Simulation summary

PBEsol at r²SCAN's lattice run on GaN, complex formed by the H interstitial and As on the N site (H_i–As_N), Cs geometry, charge q = -1 finished: d_min(H–Ga) at the defect = 1.626 Å